Computed values

Task: estimate the HSE06 result for a Ge dangling bond back-bonded to three Ge atoms near the HfO₂/Ge(001) interface (0.6 Å into the Ge from interface 1, the upper (001) face of Ge against HfO2, total charge +1, reaction: Ge-H → bare Ge + H in a nearby bond) (remark: one path at one site in one model; a route with other bond changes is lower; an end point may not be fully relaxed; may include a change elsewhere in the stack; more than one step, with one saddle converged; not checked against measurements).
Answer: energy of the transition state relative to the neutral passivated site alone and a hole at the valence edge of Ge 1.97 eV

Q: What does r²SCAN give for B on Ge's site next to a vacancy of Si in zinc-blende SiGe (F-43m) (an ordered alloy, charge 0, C3v symmetry, local vibrational mode: the highest of 3, 2-fold degenerate) (remark: may depend on the cell's size and k-points)?
A: The share of the mode's kinetic energy (on the defect's B) is 0.80, the share of the mode's kinetic energy (on a Si 2.03 Å from the defect's B, the highest in share of 3 such) is 0.07, the share of the mode's kinetic energy (on a Si 2.03 Å from the defect's B, the 2nd highest in share of 3 such) is 0.07 and the share of the mode's kinetic energy (on a Si 2.03 Å from the defect's B, the 3rd highest in share of 3 such) is 0.07.

Task: estimate the r2SCAN on HSE06 geometries result for the Mg_Si–Si_N center in beta-Si₃N₄ (charge -2, spin 1/2, on the N site with 3 Si at a mean 1.74 Å, about Cs symmetry, nucleus: Si with 3 N at 1.76 to 1.78 Å and 1 Si at 2.21 Å, 2.21 Å from the atom with the most spin, mean of 2 alike) (remark: the isotropic part lacks core polarization).
Answer: isotropic ²⁹Si hyperfine coupling a 16.2 MHz and axial ²⁹Si hyperfine coupling b (A∥ = a + 2b) -2.76 MHz

Q: What does r2SCAN+rVV10//rev-vdW-DF2 give for the reaction Ti(CH3CH(CH3)O)4* → Ti(CH3CH(CH3)O)3* + CH3CH(CH3)O* on Si-terminated C54-TiSi2(111) (remark: this method puts whole depositions too far uphill)?
A: The reaction energy (each species adsorbed separately) is -0.01 eV.